•Ga≡N3 defect near the interface of SiO2 on polar-face GaN, 0.7 Å into the GaN from interface 1, the Ga face, (0001), of GaN against SiO2, total charge 0, reaction: among the atoms of Ga• + HCl, a step that breaks O-H and forms Ga-Cl by r²SCAN (remark: one path at one site in one model; a more direct path may be much lower; a doubtful saddle; no saddle lies above both ends; not checked against measurements) -> ΔE_TS vs. DB⁰ + HCl(g) 0.53 eV
N_2O≡Si dangling bond near the Si(001)/Si2N2O interface, 3.5 Å into the amorphous Si2N2O from interface 1, total charge 0, reaction: Si• + HCl → Si-Cl + H by r²SCAN (remark: one path at one site in one model; an end point may not be fully relaxed; more than one step, with one saddle converged; not checked against measurements) -> ΔE_TS vs. DB⁰ + HCl(g) 1.30 eV